When a two-dimensional (2D) nanosheet of hexagonal ordered GaTe0.5Se0.5 (P6_3mc) (1 layer) is calculated with PBE+D3(BJ), the mean electron mass is 0.16 electron masses.
When monoclinic SnGeSi2O8 (C2) is calculated with DFT (LDA), the mean electron mass is 0.54 electron masses.
We ran DFT (PBEsol) on rhombohedral SnHfMg2O6 (R3) and found that its mean electron mass is 0.40 electron masses.
We ran GLLB-SC on a two-dimensional (2D) nanosheet of 2H-WSSe (P6_3mc) (3 layers) (remark: doubtful) and found that its mean electron mass is 0.61 electron masses.
We ran mBJ on tetragonal GaAl2BAs4 (P-42m) and found that its mean electron mass is 0.25 electron masses.
When a sheet of ZrSn3Se8 (P-3m1) (2 layers) is calculated with r2SCAN+D3(BJ), the mean electron mass is 0.30 electron masses.
We ran DFT (r2SCAN) on tetragonal ordered Sn0.5Si0.5O2 (I4_1md) and found that its mean electron mass is 0.30 electron masses.
When monoclinic Sn3S2Se4 (Cm) is calculated with r2SCAN+rVV10, the mean electron mass is 0.35 electron masses.
When Sn3PtSe7S (Cm) is calculated with WC (remark: doubtful: the gap is so narrow that the bands may be inverted), the mean electron mass is 0.45 electron masses.
We ran DFT (PBEsol) on orthorhombic bismuth oxide iodide (BiOI) (Pnma) and found that its mean electron mass is 0.45 electron masses.
When triclinic GaIn2Al3N6 (P1) is calculated with DFT (r2SCAN), the mean electron mass is 0.23 electron masses.
We ran DFT (PBEsol) on ScGaO3 (R32) and found that its mean electron mass is 0.44 electron masses.
We ran DFT (r2SCAN) on B3C6PN2 (P1) and found that its mean electron mass is 0.43 electron masses.
When a two-dimensional (2D) nanosheet of 4H-cadmium iodide (P6_3mc) (1 layer) is calculated with DFT (LDA), the mean electron mass is 0.42 electron masses.
When monoclinic ordered Mg0.5Zn0.5Cl2 (C2/m) is calculated with DFT (LDA), the mean electron mass is 0.43 electron masses.
We ran rev-vdW-DF2 on a two-dimensional (2D) nanosheet of 2H-molybdenum ditelluride (P6_3/mmc) (3 layers) and found that its mean electron mass is 0.58 electron masses.
When monoclinic MoSeTe (C2/m) is calculated with optB86b-vdW, the mean electron mass is 0.56 electron masses.
We ran PW91 on monoclinic Na2Sb2TeSe3 (Pm) and found that its mean electron mass is 0.16 electron masses.
We ran DFT (PBEsol) on Lu2O3 (R-3c) and found that its mean electron mass is 0.38 electron masses.
We ran DFT (PBE) on InGaSc2O6 (Cm) and found that its mean electron mass is 0.38 electron masses.
We ran DFT (LDA) on a two-dimensional (2D) nanosheet of monoclinic ordered In0.5Ga0.5Se (Cm) (2 layers) and found that its mean electron mass is 0.14 electron masses.
We ran DFT (PBE) on monoclinic Sn3Cd2ZnO6 (Cm) and found that its mean electron mass is 0.18 electron masses.
When a two-dimensional (2D) nanosheet of rhombohedral Bi2MnTe4 (R-3m) (1 layer) is calculated with DFT (LDA), the mean electron mass is 0.80 electron masses.
We ran DFT (PBEsol) on triclinic Ga4Al2P3As3 (P1) (remark: doubtful) and found that its mean electron mass is 0.35 electron masses.